- W3MoS4Se4 (Cm, no. 8), -1.6% (100) biaxial strain: PBE+D3(BJ) (remark: doubtful) m_e* 0.48 m0
- BaCaZr2O6 (Amm2, no. 38): DFT-LDA m_e* 0.75 m0
- Ga5NP3As (Imm2, no. 44): AM05 m_e* 0.08 m0
- Ta2O5 (Pmm2), -3% biaxial strain in the (001) plane, other dimensions held: r2SCAN+rVV10 m_e* 0.59 m0
- cristobalite-type BPO4 (I-4): DFT-LDA m_e* 0.58 m0
- Sc2AlGaN4 (P-1, no. 2), P-1 configuration, 80% heteroatomic pairs: DFT (PBE) m_e* 0.41 m0
- lanthanum lutetium oxide (R-3c, no. 167), at 16 GPa: DFT (PBEsol) m_e* 0.73 m0
- LiBiTi2O6 (R3, no. 146): DFT (PBE) m_e* 1.61 m0